First-principles data

formula  symmetry  case  theory  remark  magnetic moment per atom [Bohr magnetons per atom]
NiClI  -  sheet, +2.4% biaxial strain in its plane  PBEsol  doubtful  0.67
monoclinic MnS4Sb2  -  +1.5% isotropic strain within the (001) plane  LDA+U  -  0.71
orthorhombic Gd5Ir2Zn4  Pbam, No. 55  -  PBE+U  -  3.32
hexagonal Cr3Cu2NbO8  P63mc, No. 186  -  PBE+U  -  0.64
monoclinic FeS2Se2Zr2  Cm, No. 8  +1% biaxial strain in (001), no Poisson relaxation  PBE  -  0.29
tetragonal CoFe2Ni  P4mm, No. 99  +4.5% axial strain along [110] at fixed cross-section  PBEsol  -  1.95
trigonal CoNa2NiO4  P-3m1, No. 164  -  PW91  -  0.13
tetragonal FeMnNiPd  P4mm, No. 99  [100], [001] shear strain component = +3.38%  LDA  -  1.82
hexagonal Co3Ir  P-6m2, No. 187  +2% biaxial strain in (0001), no Poisson relaxation  revTPSS  -  1.39
monoclinic AlF5Ni  C2/m, No. 12  +1.6% isotropic strain within the (001) plane  PBEsol  -  0.00
trigonal Co2Pd  P-3m1, No. 164  -3% biaxial strain in (0001), no Poisson relaxation  PBEsol  -  1.20
NiGeSe2  P4mm  on the lattice of PbGeSe2  HSEsol  -  0.17